3C-AlN, +1.5% shear strain between [110] and [001] by DD-RSH-CAM -> calculated VBM–CBM gap 5.41 eV; vs lab value: unstrained AlN (zinc blende, F-43m): band gap = 5.34 eV (indirect)